Calculated properties

We ran r2SCAN+rVV10 shifted to the HSE06 gap on BaLa2Ge2S8 in Cc and found that its photon energy hν at the 1 per micron onset of direct absorption is 3.53 eV, its computed absorption onset energy minus bandgap is 0.12 eV, its photon energy hν at the 10 per micron onset of direct absorption is 4.18 eV, its α<sub>direct</sub> at λ = 589 nm is 0.00 per μm and its ideal PCE at 0.5 μm absorber thickness (direct transitions only) is 1.2 %.